Simulation summary

We ran optB86b-vdW on r2SCAN geometries on vacancy-mediated migration of rhenium in RhAl in Pm3̄m, no. 221 (Al-substitutional, in a pair with V_Al, rich limits at Δμ_i = 0 or zero vacancy formation energy, whichever is reached first, without other compounds) (remark: the same calculation in r2SCAN missed its lab check; diffusion in real samples may be far faster) and found that its Rh-rich activation energy for diffusion via equilibrium vacancies is 3.16 eV and its Al-rich activation energy for diffusion via equilibrium vacancies is 4.90 eV.
We ran HSE06 on r2SCAN geometries on Zn₂SnO₄ (P₄₁₂₂):F_O 3.12%, 1.5×10²¹ cm⁻³ (neutral dopants in a periodic supercell, site with 3 Zn and 1 Sn neighbours, lattice fixed at the undoped host's r2SCAN values, site symmetry 1, without spin-orbit coupling) (remark: this method missed its lab check; another form is close in energy, and other methods may prefer it) and found that its calculated E_g(charged) − E_g(neutral) for the undoped host with as many extra electrons in jellium is -0.165 eV, its optical gap widening in a charged cell of the undoped host with as many extra electrons and a uniform positive background is 1.274 eV, its optical mass of the pristine host at the same free-electron density with compensating jellium is 0.440 m_e and its intraband plasma frequency of the pure host at equal electron doping with a homogeneous neutralizing background is 2.20 eV.
We ran binary-encounter-Bethe (BEB) theory on G0W0 levels//ωB97X-D3(BJ) on gaseous Hthd (name: 2,2,6,6-tetramethyl-3,5-heptanedione (enol)) (remark: not checked against measurements) and found that its electron-impact TICS at 70 eV is 32.7 Å², its electron-impact TICS at 100 eV is 32.1 Å², its electron-impact TICS at 200 eV is 25.7 Å², its electron-impact TICS at 500 eV is 15.2 Å² and its electron-impact TICS at 1000 eV is 9.23 Å².
When the recoil ejection of SiCl3 from the surface of α-quartz SiO₂(0001) originally carrying 9.7 geminal silanols per square nanometre, with Cl in place of OH at 9.7 per square nanometre (recoil: 15.58 eV to whole SiCl₃, direction: outward normal, surface attachment: 1 Si-O bond, depth of group's Si below highest atom: 1.94 Å, cell: 1.44 nm², temperature: 0 K, one trajectory) is calculated with r2SCAN molecular dynamics, the greatest atomic displacement in the substrate at the instant the recoiling SiCl₃ escapes is 2.80 angstrom.
We ran r²SCAN on an O atom (bonded to 3 In and 1 Zn; 3.40 Å from the defect) at an O vacancy (charge +2; the missing O was bonded to 3 In; nearest metals In at 2.3 Å, In at 2.4 Å, In at 2.5 Å, Zn at 3.2 Å and In at 3.4 Å) in amorphous In-Ga-Zn-O (In:Ga:Zn = 2:1:2) (remark: such values missed their lab check; a learned potential made the glass; includes a lasting rearrangement of the glass) and found that its NQCC C_Q for ¹⁷O is -3.13 MHz and its quadrupole asymmetry parameter η is 0.15.
When the reaction Se-Se + HCl → Se-Cl + H-Se of one molecule with one Se-Se bond in amorphous As2Se3 (at one 2.35 Å bond picked as typical, with the attacked Se bonded to 1 Se and 1 As, and the leaving Se to 1 Se and 1 As at an angle of 103° to the bond) is calculated with r2SCAN+rVV10 (remark: not checked against measurements; a learned potential made the glass), the pre-reactive complex energy relative to the separated reactants (free molecule and empty glass) is -0.18 eV.
We ran G0W0@ωB97X-D3(BJ)//ωB97X-D3(BJ) on gaseous MoO2(acac) (name: (acetylacetonato)dioxomolybdenum) (remark: not checked against measurements) and found that its binding energy of occupied level 19, counted from the highest, with levels of like energy grouped is 15.8 eV, its binding energy of occupied level 20, counted from the highest, with levels of like energy grouped is 16.2 eV, its binding energy of occupied level 21, counted from the highest, with levels of like energy grouped is 17.3 eV, its binding energy of occupied level 22, counted from the highest, with levels of like energy grouped is 17.8 eV, its binding energy of occupied level 23, counted from the highest, with levels of like energy grouped is 18.9 eV and its binding energy of occupied level 24, counted from the highest, with levels of like energy grouped is 20.4 eV.
We ran PBE0-D3(BJ)/SMD//B3LYP-D4 on the combined attack of H₃PO₄ and H₃O⁺ on a Si(OH)₂F-OSi(OH)₃ cluster representing SiO₂ with Si–O bond rupture in aqueous medium (microsolvated by 3 additional H2O, c(preassociated etchant) = 1 mol/L, associative path) (remark: this method missed its lab check; the change with temperature is unreliable) and found that its log10 of the Eyring rate constant per bond (s⁻¹) at 80 °C and 1 M preassociated etchant is 2.1 and its log10 of the Eyring rate constant per bond (s⁻¹) at 160 °C and 1 M preassociated etchant is 1.7.
When titanium replacing rhodium (Ti_Rh) in RhSi in Pnma, no. 62 is calculated with r²SCAN, the Ti Bader charge is 1.41 e, the magnetic moment on the Ti atom is 0 μ_B, the relaxation volume ΔV_rel is 4.3 Å³, the closest Ti-Si contact is 2.52 angstrom and the closest Ti-Rh contact is 2.72 angstrom.
We ran rev-vdW-DF2 on tantalum at the coincidence interface joining Rh(111) to a graphene bilayer (1 solute atom/0.81 nm², supercell matching 13:16 surface cells, rotation θ = 13.9°, ε(graphene) = -1.6%, -1.6%) (remark: the same calculation in r2SCAN missed its lab check; an idealized interface, with no sites tried inside the graphene) and found that its change in ideal work of separation per segregant atom, Rice-Wang thermodynamic model, segregant on the Rh fracture surface (negative if embrittling) is 0.03 eV.
When the etch step (*N)2(*NH)SiF + HF(g) → (*N)2SiF2···*NH2 (HF adding across the Si-N back bond (to *NH)) on β-Si3N4(0001) with 6.0 OH and 6.0 NH per nm² (1.50 nm² cell) is calculated with transition-state theory on HSE06-D3(BJ)//r2SCAN+rVV10 (remark: r2SCAN+rVV10 missed its lab check on barriers; the surface is metastable, as it has a lower form), the decadic logarithm of the barrier-crossing rate constant in s⁻¹ from the adsorbed state at 25 °C is -12.0, the decadic logarithm of the barrier-crossing rate constant in s⁻¹ from the adsorbed state at 250 °C is -1.6 and the decadic logarithm of the barrier-crossing rate constant in s⁻¹ from the adsorbed state at 600 °C is 3.9.
We ran r2SCAN+rVV10 on perovskite SrZrO3 with 2 Sc for Zr and 1 O vacancy in 8 formula units (lowest arrangement found, stress-free, space group Pm) (remark: not checked against measurements) and found that its maximum O displacement from the ideal position is 0.48 angstrom.
We ran r²SCAN on Ga-vacancy defect near the interface of a pseudomorphically strained Al₀.₂₅Ga₀.₇₅N epilayer on GaN(0001) (interface 2: N-polar GaN(0001̄) in contact with Al₀.₂₅Ga₀.₇₅N, site 6.1 Å into Al₀.₂₅Ga₀.₇₅N with 4 N neighbours) (remark: one site in one model; one charge is only metastable; a broken-symmetry spin state; the same calculation in HSE06 missed its lab check) and found that its (+1/0) charge transition level above the VBM of GaN is -0.07 eV.
When a freestanding (101)-oriented tetragonal ZrO₂ (P42/nmc) thin film with a thickness of 6 cation layers (clean film indexed on a 3.6 × 3.6 × 5.2 Å cell, 1 Ce_Zr per 45 Å² surface supercell, dopants in the outer cation layer) is calculated with one-shot HSE06 on r2SCAN+rVV10 orbitals and geometries (remark: not checked against measurements; the k-mesh can miss a band edge), the IP (surface near the dopants) is 7.53 eV, the ionization potential on the side away from the dopants is 7.88 eV, the EA (surface nearest the dopants) is 2.88 eV, the E_vac − E_CBM at the far surface is 3.23 eV and the calculated band gap (counting any surface states) is 4.7 eV.
We ran r²SCAN on a gallium vacancy next to magnesium replacing gallium (V_Ga–Mg_Ga) in β-Ga₂O₃ in C2/m, no. 12 (on Ga bonded to 4 O at 1.84 Å on average and Ga bonded to 6 O at 2.00 Å on average, magnetization 2 μB per cell at charge -2 and 1 μB per cell at charge -3, not the lowest-energy form at charge -2) (remark: the pair isn't bound at some charges; an unsure charge correction; its two charges lie on unlike sites; such values missed their lab check) and found that its free-to-bound emission linewidth at 0 K (electron capture in charge state -2) is 0.47 eV.
When yttrium replacing titanium (Y_Ti) in anatase TiO₂ (μ_tot(q = 0) = 1 μB, μ_tot(q = -1) = 0 μB) is calculated with HISS (remark: the same atoms are lower as another defect; the host also self-traps holes; such values missed their lab check), the vertical photoionization energy for hole emission from charge state 0 is 3.31 eV.
We ran rev-vdW-DF2 on single H atom adsorbed on Rh(211) with 1.7 preadsorbed hexafluoroacetylacetonate ligands per nm² (1.78 nm² cell, hfac: hexafluoroacetylacetonate) (remark: the layer has a lower arrangement that the search missed; the search may have missed a lower arrangement of the layer) and found that its net charge of the adsorbed species by Bader analysis is -0.16 e, its adsorption-induced work function change is 0.03 eV and its highest-frequency harmonic mode of the adsorbate is 1314 cm-1.
When N substituting for O, with H added, near the a-Al₂O₃/a-InGa₃Zn₂O₈ interface (0.2 Å from interface 1 on the amorphous InGa₃Zn₂O₈ side) is calculated with HSE (remark: one site in one model; the passivant doesn't stay bonded at the defect; this method missed its lab check), the Fermi contact coupling of 14N at the atom carrying the most spin, charge state +4 is 15.7 MHz.
We ran r2SCAN+rVV10 on germanium (100)-(2×1) with a single hydrogen on each dimer atom, after 6.3 H per nm² are replaced by chlorine (surface unit cell of 1.28 nm²) (remark: from a provisional projection) and found that its ⟨ICOHP⟩ of Cl–Ge bonds, added Cl bound to 1 Ge is -6.59 eV and its mean ICOBI per Cl–Ge bond, added Cl with 1 Ge neighbors is 0.92.
We ran r2SCAN+rVV10 on octafluorocyclobutane adsorbed on bare Ni(111) (coverage 1.20 per nm², intact) and found that its slab deformation energy is 0.00 eV, its adsorbate strain energy (distortion/interaction analysis) is 0.01 eV, its adsorbate-slab interaction energy, excluding deformation energies is -0.42 eV and its nonlocal dispersion contribution to the adsorption energy is -0.34 eV.
When a surface O atom (bonded to Zn and Ga, and to Zr of the adsorbate; 0.5 Å below the adsorbate-free surface's top heavy atom) beside reacted Zr(NEtMe)4 (turned into C12H33N4Zr (with H from the slab, on Ga and O)) on a-InGaZnO₄ (6.9 OH/nm²) (adsorbed at a surface density of 0.43 × 10¹⁴ per cm²) is calculated with r2SCAN ΔSCF on r2SCAN+rVV10 geometries (remark: its lab check passed, but had no case like this; one small patch, and a learned potential made the glass; the surface is metastable, as it has a lower form; other products may be lower), the O 1s binding energy (referenced to the vacuum level of the adsorbate-free surface, calibrated to one measured line) is 534.42 eV, the O 1s binding energy shift relative to the substrate peak is -0.13 eV, the initial-state contribution to the substrate-referenced oxygen 1s binding-energy shift is -0.38 eV and the final-state relaxation term in BE(O 1s) − BE(substrate O 1s) is 0.25 eV.
When antimony replacing titanium (Sb_Ti) in TiSi in Pnma, no. 62 (rich limits from the elemental reference phases or the onset of spontaneous vacancy formation, neglecting secondary compound phases) is calculated with RPBE on r2SCAN geometries (remark: not checked against measurements), the dissolution energy of Sb from bulk Sb (Ti-rich) is 4.78 eV and the dissolution energy of Sb from bulk Sb (Si-rich) is 3.30 eV.
When tantalum replacing zirconium next to lanthanum replacing zirconium (Ta_Zr–La_Zr) in m-ZrO₂ (charge +1, spin 1/2, about C1 symmetry, nucleus: O with 3 Zr at 2.06 to 2.16 Å, 2.79 Å from the atom with the most spin) is calculated with DD-PBE0 on HSE06 geometries (remark: a lower, rearranged state exists; the sign means little, as η is near 1), the ¹⁷O nuclear quadrupole coupling e²Qq/h is -0.59 MHz.
We ran LAK on r2SCAN geometries on an O atom (bonded to 3 Ga and 1 Zn; to 3 Ga without the defect; 3.60 Å from the defect) at interstitial H (charge -1; as a hydroxyl; nearest metals Ga at 2.3 Å, Zn at 2.4 Å, Zn at 2.6 Å, Zn at 2.7 Å and Zn at 3.0 Å) in a-Ga-Zn-O (cation ratio Ga:Zn = 1:2) (remark: such values missed their lab check; a learned potential made the glass; metals trap two of the electrons, and in HSE06 such forms are almost never as stable as charge +1; includes a lasting rearrangement of the glass) and found that its NQCC C_Q for ¹⁷O is 3.63 MHz.
When the oxygen interstitial (O_i) in the vicinity of the SiO₂–4H-SiC(112̄0) interface (0.4 Å from interface 2 on the a-SiO₂ side, q = 0: 1 C + 2 Si neighbours, q = -2: 2 Si neighbours) is calculated with HSE (remark: one site in one model; its rebonding leaves an atom further out short of a bond; its depth differs with its charge; this method missed its lab check), the vertical -1-to--2 level measured from the valence band maximum of 4H-SiC is 2.49 eV, the lattice relaxation energy following the vertical -1 → -2 transition is 0.54 eV and the offset ΔQ of the potential energy minima in the configuration coordinate diagram, -1/-2 is 2.4 amu^½ Å.
We ran RPBE//rev-vdW-DF2 on scission of surface-bound CF₃C(O)₂CC(CF₃)O into surface-bound CC(CF₃)O and CF₃C(O)O on Ir(100) and found that its transition-state energy relative to the adsorbed reactant is 0.30 eV.
We ran r2SCAN+rVV10 on a ferroelectric o-phase (Pca21) Hf₀.₅Zr₀.₅O₂ (001) layer between two grounded O-terminated RuO₂ (100) contacts (8 cation planes thick, ordered alloy, rutile RuO2 strained to fit the film, abrupt single-domain model, polarization counted from cubic fluorite, with 1/2 H added for each outermost cation at its top interface, polarized toward the top interface) (remark: not checked against measurements; an electrode reconstructed; sensitive to spin) and found that its D (mid-film) is 35.3 μC cm⁻².
When an ordered monolayer of the carboxylic acid C13H26O2 (R-COOH → RCOO* + ½ H2, R = dodecyl) on pristine Nb(110) (surface density 5.21 molecules per nm², 2 in each cell) is calculated with r2SCAN+rVV10 on rev-vdW-DF2 geometries (remark: this kind of calculation missed its lab check; such changes were mostly too negative; a carboxylate has bent over, and binds through its carbon too), the work function change upon coating is -1.27 eV.
We ran DFT-LDA on perovskite CaTiO3 with 2 Bi for Ca and 1 Ca vacancy in 8 formula units (lowest arrangement found, stress-free, space group Pm, pseudocubic axes a ≤ b ≤ c) (remark: the same calculation in PBEsol on the r2SCAN+rVV10 structure missed its lab check) and found that its a-axis high-frequency permittivity ε_∞ is 6.79, its electronic dielectric constant ε_∞ along b is 6.61 and its clamped-ion dielectric constant in the c direction is 6.83.
When Hf on Al's site next to Si on Al's site in alpha-Al2O3 in R-3c (charge -1, spin 1/2, about C3 symmetry, nucleus: Al with 6 O at 1.84 to 1.99 Å, 3.23 Å from the atom with the most spin, mean of 3 alike) is calculated with HSE (remark: this charge is never the stable one; the isotropic part lacks core polarization), the principal ²⁷Al hyperfine coupling of smallest magnitude is -2.74 MHz, the intermediate-magnitude principal value of the ²⁷Al hyperfine tensor is -4.30 MHz and the largest-magnitude principal value of the ²⁷Al hyperfine tensor is -4.41 MHz.
We ran r2SCAN + T-matrix and Boltzmann transport on the copper interstitial (Cuᵢ) in C in Fd3̄m, no. 227 (uncharged, spin magnetic moment 1 μ_B) (remark: this method missed its lab check; leaves out scattering by the defect's spin or reorientation; rough, as its electronic state depends on the k-points; rough, as an atom is too loosely held to be harmonic; the force constants are rough) and found that its defect concentration giving Δκ_L/κ_L,0 = −10% at 300 K is 9.9e+17 cm⁻³ and its defect concentration giving Δκ_L/κ_L,0 = −50% at 300 K is 1.2e+19 cm⁻³.
When diamond (Fd-3m) with Tl on 1.56% of the C sites (2.8×10²¹ cm⁻³) (periodic array of neutral dopants, at the undoped r2SCAN lattice, no spin-orbit coupling) is calculated with LAK on r2SCAN geometries (remark: not checked against measurements; the valence band edge is ill-defined), the calculated ε̄_p(min) − E_V of the in-gap Tl p level, minority spin is 1.18 eV, the calculated minority-spin Tl p gap-level bottom above the VBM is 0.74 eV, the calculated top of the minority-spin-channel Tl p defect band in the gap, referenced to the VBM is 1.46 eV, the filling fraction of the minority-spin Tl p state in the bandgap is 75 % and the Tl weight of the minority-spin Tl p gap level is 28 %.